Computed values

[r2SCAN shifted to the HSE06 gap] cubic F6Fr2RbRu in No. 225: refractive index in the long-wavelength limit = 1.58, ε_inf = 2.49, RI at 589 nm = 1.59, threshold energy for direct absorption of 1 per micrometer = 7.11 eV, calculated absorption threshold measured from the band-gap energy = 4.45 eV, threshold energy for direct absorption of 10 per micrometer = 7.37 eV